Computed values

XeF2 adsorbed on Ru(0001), with a quarter layer of O in hcp hollows (2×2), coverage 0.99 per nm², reacted: split into Xe (on Ru) and 2 × F (on Ru), 2 Xe-F bonds opened
functional: vdW-DF2
remark: not checked against measurements
adsorption energy of the reacted state relative to the gas-phase molecule (negative if exothermic): -4.84 eV

bare β-Si3N4(0001), surface Si atom (bonded to 3 N, and to C of the adsorbate; 0.3 Å below the adsorbate-free surface's top heavy atom) beside reacted acetylacetone (enol) (split into C5H7O2 (on N and Si) and H (on N)), coverage 0.67 per nm²
functional: r²SCAN ΔSCF on r²SCAN+rVV10 geometries
remark: its lab check passed, but had no case like this; the surface is metastable, as it has a lower form; other products may be lower
binding energy E_b of the silicon 2p3/2 level with respect to the vacuum level of the surface without adsorbates (calibrated to one measured line): 106.98 eV
Si 2p3/2 core-level shift with respect to the substrate line: 0.17 eV
ΔBE_initial(Si 2p3/2) vs. substrate peak: 0.21 eV
ΔBE_final(Si 2p3/2) vs. substrate peak: -0.04 eV

EtSH adsorbed on hydroxylated anatase TiO2(001), with 4.7 terminal OH per nm², molecular adsorbate, areal density 0.78 nm⁻²
functional: r²SCAN+rVV10
remark: the real surface's reconstruction is left out
net Bader charge of the adsorbate: 0.13 e
adsorption-induced vacuum level shift: -0.47 eV

amorphous 3:1:2 indium-gallium-zinc oxide, Zn atom (bonded to 4 O; 2.68 Å from the defect) at an O vacancy (charge +2; the missing O was bonded to 1 In, 1 Ga and 2 Zn; nearest metals Zn at 2.3 Å, In at 2.7 Å, Zn at 2.7 Å, Ga at 2.9 Å and Ga at 3.3 Å)
functional: r²SCAN
remark: not checked against measurements; a learned potential made the glass; without the cell's charged background, about 0.2 eV higher per unit of positive charge; with the core hole its sign may differ
Zn 1s XPS binding energy shift (initial-state approximation) referenced to the mean of all Zn sites in the defect-free film: 0.22 eV
change in the atom's initial-state Zn 1s binding energy on introducing the defect: 0.06 eV

InGaZnO4 (indium gallium zinc oxide) [#10], pair made of an indium monovacancy and lithium substituting for zinc, ordered cation arrangement, at the In site with 6 O nearest neighbours, mean distance 2.19 Å, net magnetization 2 μB in charge state 0 and 1 μB in charge state -1
functional: HSE06 + one-dimensional multiphonon theory
remark: the same atoms are lower as another defect; from an extrapolated curve; near or past the s-wave limit, so it only shows fast capture; such values missed their lab check badly, and real capture can be far faster
direct nonradiative multiphonon hole capture cross section at T = 300 K, initial charge state -1: 1.8e-13 cm²
direct nonradiative multiphonon hole capture cross section at T = 150 K, initial charge state -1: 4.2e-13 cm²
direct nonradiative multiphonon hole capture cross section at T = 450 K, initial charge state -1: 1.1e-13 cm²
hole capture coefficient C_p at 300 K by direct multiphonon capture, initial charge state -1: 1.5e-06 cm³/s
apparent activation energy E_σ for hole capture at charge -1, from the cross-section near 300 K: -0.03 eV

amorphous 1:1:4 indium-gallium-zinc oxide, In atom (neighbours O at 2.13, 2.22, 2.22 and 2.25 Å; H at 1.95 Å; nearest metal Zn at 3.15 Å; 1.95 Å from the defect) at an O vacancy holding one H (charge 0; as H on metal; the missing O was bonded to 2 In and 2 Zn; nearest metals In at 1.9 Å, In at 2.2 Å, Zn at 2.3 Å, Zn at 2.5 Å and In at 3.5 Å)
functional: r²SCAN
remark: not checked against measurements; a learned potential made the glass; it may ionize in a larger cell; this method's Ga and In couplings were 30 to 70% too small in two measured radicals; the isotropic part lacks core polarization; this form is never the stable one in HSE06
isotropic ¹¹⁵In HFCC: 982 MHz
smallest-magnitude principal value of the ¹¹⁵In hyperfine tensor: 932 MHz
intermediate-magnitude principal value of the ¹¹⁵In hyperfine tensor: 934 MHz
largest-magnitude principal value of the ¹¹⁵In hyperfine tensor: 1082 MHz

Si(111) surface with each topmost Si atom bonded to one H atom, etch step (*Si)SiHF2 + HCl(g) → *SiH + SiHClF2(g) (HCl breaking the last Si-Si back bond), in-plane cell area of 1.15 nm²
functional: HSE06-D3(BJ)//r²SCAN+rVV10 with a CCSD(T) cluster correction
remark: r2SCAN+rVV10 missed its lab check on barriers
intrinsic activation barrier (referenced to the adsorbed reactants): 1.74 eV
transition state energy E_TS referenced to the free reactants: 1.54 eV
reverse activation barrier with respect to the adsorbed final state: 2.57 eV

non-crystalline SiO2 carrying 4.1 Si-CH3 moieties per nm², etch step (*O)3Si(CH3) + HF(g) + H2O(g) → (*O)2SiF(CH3) + *OH + H2O(g) (HF breaking the Si-O back bond, with H2O as the proton's relay), four-coordinate Si site, Si-O = 1.62/1.64/1.67 Å and Si-C = 1.85 Å in the initial state, 1.62 Å bond dissociates, 1.45 nm² periodic cell
functional: rev-vdW-DF2//r²SCAN+rVV10
remark: not checked against measurements; one patch of a glass that a learned potential made; one site of one small amorphous model
ΔE_ads of the co-adsorbed reactant pair (negative if favorable): -1.05 eV
ΔE on going from isolated reactants to isolated products at the preferred site among those tested: -2.04 eV

a free-standing (111) film of 5 cation layers cut from polar orthorhombic (Pca21) HfO2, polar axis c, with 3 H2O taken up on each face per 45 Å² cell
functional: r²SCAN+rVV10
remark: not checked against measurements; sensitive to the arrangement of H; the k-mesh can miss a band edge
EA (bulk band edge, positive polar face): 0.54 eV
electron affinity (EA) based on the bulk conduction band edge, on the face with negative polarisation charge: 2.64 eV

yttrium- and cerium-doped Pca2_1 HfO2 with the two dopants on 12.5% and 6.25% of the cation sites respectively and 3.12% of the O sites vacant for charge compensation, fully relaxed, single Hf26Y4Ce2O62 SQS
functional: r²SCAN+rVV10
remark: the polar phase is strongly distorted
effective coordination number of yttrium: 6.7
mean bond length around Y: 2.289 Å
effective coordination number of hafnium: 6.6
mean bond length around Hf: 2.128 Å
effective coordination number of cerium: 7.6
mean bond length around Ce: 2.315 Å

reaction between surface-bound RhCl3 and Al that leaves RhCl2 and AlCl adsorbed on a RhAl(110) surface terminated by both aluminum and rhodium
functional: optB88-vdW//rev-vdW-DF2
remark: this method puts whole depositions too far uphill
ΔE_rxn (species adsorbed separately): -1.74 eV

gaseous LaHCl2, name: dichlorohydridolanthanum
functional: ωB97M-V without VV10//ωB97X-D3(BJ)
μ_tot: 3.88 D

loss of one H atom from adsorbed AlHF to the Ir(111) surface, leaving AlF* and H*
functional: harmonic transition-state theory on r²SCAN+rVV10//rev-vdW-DF2
remark: the same calculation in rev-vdW-DF2 missed its lab check on barriers; no saddle was found on the path
300 °C reverse rate constant per site at unit coverages, log10(k/s⁻¹): 12.8

wurtzite GaN with Y on 8.33% of the cation sites, stress-free, one quasi-random Ga44Y4N48 cell, lowest unconstrained path found for polarization reversal in 48 formula units
functional: r²SCAN+rVV10
remark: not checked against measurements
polarisation switching barrier: 101.7 meV per formula unit

amorphous ZrO2 network, reaction Zr-O + NH3 → Zr-NH2 + H-O of one molecule with one Zr-O bond, bond selected as typical, Zr–O distance 2.04 Å, first shell of 6 O for the attacked Zr and 3 Zr for the leaving O, Zr–O–Zr angles involving the bond 106°, 142°
functional: PBE0-D3(BJ) on r²SCAN+rVV10 geometries
remark: a learned potential made the glass
calculated zone-centre energy gap of the cell prior to the molecule's arrival: 6.01 eV

wurtzite-type AlN with gadolinium substituted on 33.3% of the cation sites, (0001) thin film under -2% biaxial strain, one quasirandom Al32Gd16N48 supercell
functional: r²SCAN+rVV10
remark: not checked against measurements
a-axis length: 3.283 Å
lattice parameter c: 5.341 Å

F-terminated β-Ga2O3(010) (11.6 F/nm²), reaction Ga* + 3 F* + 2 Hacnac(g) → Ga vacancy + GaF(acnac)2(g) + 2 HF(g) (acnac = 4-iminopent-2-en-2-olate) at a top Ga atom (originally bonded to 3 F and 2 O), cell area 1.37 nm²
functional: rev-vdW-DF2//r²SCAN+rVV10
remark: r2SCAN+rVV10 missed its lab check on which materials etch; the surface is metastable, as it has a lower form
overall ΔE per removed atom: 3.02 eV

a stack of MoSe2, WSe2 and MoSe2 (bottom to top) in AbA BcB CbC stacking, sites lettered from the bottom, anions in capitals, strained to a common lattice
functional: rev-vdW-DF2 with spin-orbit coupling
remark: not checked against measurements
contribution of layer 2 from the bottom to the conduction band minimum: 36 %
contribution of layer 3 from the bottom to the conduction band minimum: 25 %

anatase cell of 16 TiO2 units with magnesium replacing 1 of the titanium atoms and 2 H in the interstices, lowest-energy config. found, stress σ = 0, s.g. P1
functional: r²SCAN+rVV10
remark: not checked against measurements
mean bond distance around Ti: 1.944 Å
Ti effective coordination number: 5.9
mean bond distance around Mg: 2.015 Å
Mg effective coordination number: 5.9
mean bond distance around H: 0.977 Å
H effective coordination number: 1

a 5-layer stack of WSe2 in AbA CaC BcB CaC AcA stacking, sites lettered from the bottom, anions in capitals
functional: r²SCAN+rVV10
remark: not checked against measurements
average electrostatic potential at the atoms of layer 5 relative to those of layer 4 (layers numbered from the bottom): -8.0 mV
upward e⁻ transfer (layer 4 → layer 5): 0.08 ×10¹² cm⁻²

amorphous 1:2:1 indium-gallium-zinc oxide, Ga atom (neighbours O at 1.84, 1.87 and 1.91 Å; nearest metal Ga at 3.04 Å; 1.8 Å from the defect) with the most spin in its sphere at an O vacancy (charge +1; the missing O was bonded to 1 In, 2 Ga and 1 Zn; nearest metals Ga at 1.8 Å, In at 1.9 Å, Ga at 2.5 Å, Zn at 2.6 Å and Ga at 3.8 Å)
functional: r²SCAN
remark: not checked against measurements; a learned potential made the glass; this method's Ga and In couplings were 30 to 70% too small in two measured radicals; the isotropic part lacks core polarization; this form is never the stable one in HSE06
A_iso(⁶⁹Ga): 1508 MHz
⁶⁹Ga principal hyperfine coupling (smallest in magnitude): 1451 MHz
gallium-69 principal hyperfine parameter A of intermediate magnitude: 1454 MHz
⁶⁹Ga hyperfine principal value (largest in magnitude): 1619 MHz

uncovered (110) face of molybdenum, F atom (bonded to 3 Mo of the surface; one of 3 alike) of reacted ClF3 (split into Cl (on Mo) and 3 × F (on Mo)), adsorbed at an areal density of 0.89/nm²
functional: r²SCAN ΔSCF on r²SCAN+rVV10 geometries
remark: its lab check passed, but had no case like this; other products may be lower
F 1s BE (vs. E_F, one-point calibration to experiment): 684.63 eV

dissociation of adsorbed Rh(CH2CHCH2)3 into adsorbed Rh(CH2CHCH2)2(CH2CHCH) and H on NH-precovered Rh(111) (5.7 NH per nm²), A = 1.57 nm²
functional: harmonic transition-state theory on rev-vdW-DF2
remark: this method missed its lab check on clean surfaces' barriers; the barrier may be too low, as DFT didn't follow the whole path; DFT didn't follow the whole path; may be too fast, as any rise to the separated fragments isn't counted
log₁₀ of the forward rate constant k_f (s⁻¹) at 200 °C: 4.4
log₁₀ of the forward rate constant k_f (s⁻¹) at 300 °C: 5.7
log₁₀ of the forward rate constant k_f (s⁻¹) at 400 °C: 6.7

cleavage of chlorine from surface-bound AlCl3I, with AlCl2I and Cl both staying adsorbed, on θ-CuAl2(001) terminated by aluminum
functional: r²SCAN+rVV10//rev-vdW-DF2
remark: this method puts whole depositions too far uphill
ΔE_rxn (species adsorbed separately): -0.03 eV

β-ZrF4(100), reaction Zr(CH3)3* + F* → Zr vacancy + ZrF(CH3)3(g) at a top Zr atom (originally bonded to 6 F), 1.54 nm² cell
functional: HSE06-D3(BJ)//r²SCAN+rVV10
remark: not checked against measurements
etch product desorption energy: 2.46 eV

wurtzite AlN co-doped with Mg on 4.17% of cation sites and O on 4.17% of anion sites, stress-free, one Al46Mg2N46O2 SQS, homogeneous ferroelectric reversal along the path through the layered-hexagonal nonpolar reference
functional: DFT-LDA
P_s along c (ΔP/2): 132.6 μC/cm²

polar orthorhombic (Pca21) ZrO2 with Ga on 6.25% of the cation sites and compensating vacancies on 1.56% of the O sites, (001) film at +2% biaxial strain, one quasi-random Zr30Ga2O63 cell
functional: r²SCAN
remark: not checked against measurements; the polar phase is strongly distorted
⟨ε^S⟩, static relative permittivity: 31.1
film k value (static, out-of-plane, fixed strain): 36.4
mean electronic dielectric constant: 4.93
low-frequency dielectric constant along [100], the long axis, at constant strain: 21.9
ε_b at fixed strain (static): 35.0
static relative permittivity ε_r along the polar c-axis at constant strain: 36.4

coherently strained Zn on Au(111), 2-ML overlayer
functional: r²SCAN+rVV10
electron work function: 4.61 eV
closest film–substrate contact to Au, first film layer: 2.68 Å
Bader charge q per atom, first atomic layer: 0.25 e
absolute Hirshfeld spin moment per atom of the top layer: 0.00 μB

gas-phase dissociative electron attachment e⁻ + MoCp2Cl2 → MoCpCl2 + Cp⁻
functional: r²SCAN-D4//ωB97X-D3(BJ)
remark: not checked against measurements
0 K thermochemical limit for the reaction: 0.65 eV

reaction of NbI5 with HCl to form NbClI4 and HI in the gas phase
functional: ωB97X-D3(BJ)
entropy of reaction at 298 K and 1 bar: 9.2 J/(mol K)
ZPE contribution to the enthalpy of reaction: -1.9 kJ/mol

TaCl5 adsorbed on 4H-SiC(0001) with monolayer OH termination of the top Si atoms, molecular adsorbate, areal density 1.02 nm⁻²
functional: ωB97M-V//r²SCAN+rVV10
remark: not checked against measurements; an idealized termination
adsorbate binding energy E_b (more negative = stronger binding): -0.54 eV

gaseous Ba(OH), name: hydroxobarium
functional: binary-encounter-Bethe (BEB) theory on Hartree-Fock orbitals with an ωB97M-V threshold
remark: not checked against measurements; too low, as an outer core shell is left out
total ionization cross section at an incident electron energy of 8 eV: 4.55 Å²
total ionization cross section at an incident electron energy of 10 eV: 5.74 Å²
total ionization cross section at an incident electron energy of 12 eV: 6.51 Å²
total ionization cross section at an incident electron energy of 15 eV: 7.38 Å²
total ionization cross section at an incident electron energy of 20 eV: 8.20 Å²
total ionization cross section at an incident electron energy of 30 eV: 8.62 Å²